Calculated properties

## As1 In2 N1 (No. 123)
AM05 results
remark: without LO-TO splitting
highest zone-center phonon: 254 cm⁻¹

## Ga1 Li1 S2 (No. 122)
r2SCAN meta-GGA results
remark: without LO-TO splitting
highest zone-center phonon: 380 cm⁻¹

## ScGe2InSe5 (P3m1), on the lattice of ScGe2BiSe5
r2SCAN+rVV10 results
remark: without LO-TO splitting
highest zone-center phonon: 277 cm⁻¹

## Li1 Te2 Y1 (No. 141)
r2SCAN meta-GGA results
remark: without LO-TO splitting
highest zone-center phonon: 162 cm⁻¹